DFT results

Within PET-OMAD-S (machine-learned potential), cubic BaTiO3 (+0.75% shear, axes [110] and [001]) is found to have a strain energy of 0.275 meV/atom and a τ of 0.928 GPa.
Within PET-OMat-S (machine-learned potential), Zn2GeSiN4 (Pc) (+1% isotropic strain within the (100) plane) is found to have a strain energy of 2.781 meV/atom and a mean biaxial stress (tension positive) of 3.874 GPa.
PdCo2Ni (P2_1/m) (+2% isotropic strain within the (100) plane) was studied in PET-OMat-S (machine-learned potential), where its strain energy equals 9.836 meV/atom and its mean biaxial stress (tension positive) equals 6.395 GPa.
Nb2AlC MAX phase (P63/mmc) (+0.75% biaxial strain in the (0001) plane) was studied in PET-OMat-S (machine-learned potential), where its strain energy equals 1.180 meV/atom and its mean biaxial stress (tension positive) equals 1.695 GPa.